formula; symmetry; case; theory; remark; result
TlGaSSe; R3m; -; r2SCAN+D3(BJ); -; calculated energy gap 0.4 eV
Ca2CdO3; P-3m1; -; PBEsol; -; "C33 202.0 GPa; C44 58.28 GPa; isotropic Poisson ratio (VRH) 0.283; longitudinal sound speed in the polycrystalline material 6.466 km/s; shear sound speed (polycrystalline) 3.557 km/s; elastic Debye temperature θD 497.3 K"
Sc2In2Se5S; Cm; -; rVV10; -; effective mass of electrons 0.16 m_0
Y3ZnAl2; P4/mmm; -; PET-MAD-S 1.6 (machine-learned potential); -; "Hill shear modulus 37.38 GPa; Hill-averaged Young's modulus 93.39 GPa; C11 92.40 GPa; C12 46.14 GPa; C13 48.16 GPa; C33 88.83 GPa"
HfV3C2N2; P3m1; -; SCAN; -; average DOS within approximately ±0.2 eV of the Fermi level 0.669 states/eV per atom
LiCu2SbS4; I-4; -; HSE12s; -; effective mass of electrons 0.28 m_0
Mg4Mn4Sn2SiGe; Imm2; -; PET-OMat-S (machine-learned potential); -; mean atomic volume 18 A^3/atom
SOCl2 (thionyl chloride); P21/m; at 1 GPa; HSE06+D3(BJ); -; calculated energy gap 4.5 eV
Co2NiGe2; R3m; at 12 GPa; r2SCAN; -; "lattice parameter a 3.825 Å; unit cell dimension c 13.12 Å; D_calc 9.642 g/cm³; mean NN distance 2.323 Å; distance from cobalt to the closest atom in its first coordination shell 2.300 Å; largest Co–ligand distance in the first coordination shell 2.944 Å"
Hg8S6TeSe; Pm; -; HISS+SOC; -; mean atomic volume 27 A^3/atom
Ca4Po3Te; Pm-3m; +3.6% biaxial strain in the (001) plane, other dimensions held; r2SCAN; -; "mean NN distance 3.250 Å; distance from calcium to the closest atom in its first coordination shell 3.250 Å; largest Ca–ligand distance in the first coordination shell 3.367 Å"
RbBa2AgBr6; R3; -; MACE-MPA-0 (machine-learned potential); -; E_f -1.9 eV atom⁻¹
CuPt2Zn; I-4m2; -; TM; -; E_f -0.3 eV atom⁻¹
Mg2ScAg; P4mm; -; HSE06; -; "average DOS within approximately ±0.2 eV of the Fermi level 0.379 states/eV per atom; mean Fermi velocity ⟨vF⟩ 6.834 10⁵ m/s"
ScTaO4 (scandium tantalate); Cmc21; -; SevenNet-l3i5 (machine-learned potential); -; E_f -3.1 eV atom⁻¹
BaAuSn3; I4mm; -; vdW-DF3-opt2; -; E_f -0.6 eV atom⁻¹
ReRu2; P63/mmc; -; PET-OMat-S (machine-learned potential); -; E_f -0.1 eV atom⁻¹
Sr2NiAuN; P4/mmm; -; r2SCAN; -; E_f -0.7 eV atom⁻¹
Mo4InC2As; P-6m2; -; PBEsol; without LO-TO splitting; maximum zone-center phonon frequency (no LO-TO splitting) 629 cm-1
CuAlTe2; R3m; +3% uniaxial strain along [1-100]; r2SCAN; -; "average DOS within approximately ±0.2 eV of the Fermi level 0.067 states/eV per atom; elastic strain energy 4.978 meV per atom; σ (uniaxial, tension positive) 1.946 GPa"
In2GaP2As; I-4m2; -; GFN1-xTB (tight binding); -; mean atomic volume 25 A^3/atom
KIF2; P63/mmc; +1.5% biaxial strain in the (10-10) plane; PBEsol; -; mean atomic volume 26 A^3/atom
BaLaI5; C2/c; -; B3LYP; -; calculated energy gap 3.7 eV
Ca3AlO4F; I4/mcm; -; SevenNet-0+D3(BJ) (machine-learned potential); -; frequency of the lowest Γ-point optical mode (negative values denote imaginary frequencies) 75.33 cm-1